## ScB<sub>4</sub> [P4/mbm]
PBE results
net magnetic moment: 0.00 μB per atom

## Gd<sub>2</sub>Ir<sub>11</sub>B<sub>4</sub> [C2/m]
r²SCAN results
net magnetic moment: 0.82 μB per atom

## NaCu<sub>4</sub>Te<sub>3</sub> [R3m]
r²SCAN results
net magnetic moment: 0.00 μB per atom

## Cs<sub>4</sub>PdSn<sub>4</sub> [I222]
r²SCAN results
net magnetic moment: 0.00 μB per atom

## anosovite-type Ta<sub>3</sub>N<sub>5</sub>
PBE results
net magnetic moment: 0.00 μB per atom

## ScMn<sub>2</sub>Al<sub>3</sub> [Pmmm]
r²SCAN results
net magnetic moment: 0.00 μB per atom

## Cr3CN [Cmcm]
r²SCAN results
net magnetic moment: 0.00 μB per atom

## BaPd<sub>2</sub>As<sub>2</sub> [P4/nmm]
r²SCAN results
net magnetic moment: 0.00 μB per atom

## CuGeO<sub>3</sub> [P4/m]
r²SCAN results
net magnetic moment: 0.00 μB per atom

## Cu<sub>3</sub>WO<sub>6</sub> [P1]
r²SCAN results
net magnetic moment: 0.00 μB per atom

## Ca<sub>2</sub>Sn [Pnma]
PBE results
net magnetic moment: 0.00 μB per atom

## Ti<sub>5</sub>ZnSb<sub>3</sub> [P6<sub>3</sub>/mcm]
r²SCAN results
net magnetic moment: 0.00 μB per atom

## Cs<sub>2</sub>AuI<sub>7</sub> [I4/mmm]
r2SCAN+rVV10 results
net magnetic moment: 0.00 μB per atom

## CsLiCd3Te4 [R3m]
r²SCAN results
net magnetic moment: 0.00 μB per atom

## Pd<sub>9</sub>In [P4/mmm]
PBE results
net magnetic moment: 0.00 μB per atom

## NaBrF<sub>6</sub> [R-3]
r²SCAN results
net magnetic moment: 0.00 μB per atom

## NaLiB<sub>2</sub>O<sub>4</sub> [I-4]
r²SCAN results
net magnetic moment: 0.00 μB per atom

## Sc<sub>6</sub>NpO<sub>12</sub> [R-3]
PBEsol results
remark: the magnetic order is undecided
net magnetic moment: 0.05 μB per atom

## KMnAs [P4/nmm]
r²SCAN results
net magnetic moment: 0.00 μB per atom

## HoPt4Au2Hg [I4/mmm]
vdW-DF3-opt2 results
remark: 4f moments left out
net magnetic moment: 0.00 μB per atom

## BiSCl [P21/m]
r2SCAN+rVV10 results
net magnetic moment: 0.00 μB per atom

## Na<sub>2</sub>Ni(SeO<sub>4</sub>)<sub>2</sub>·2H<sub>2</sub>O [P-1]
r2SCAN+U results
net magnetic moment: 0.00 μB per atom

## BaCo<sub>2</sub>O<sub>4</sub> [Cmc2<sub>1</sub>]
HSE06 results
net magnetic moment: 0.00 μB per atom

## Li<sub>5</sub>B<sub>3</sub>O<sub>4</sub>F<sub>6</sub> [P1]
r²SCAN results
net magnetic moment: 0.00 μB per atom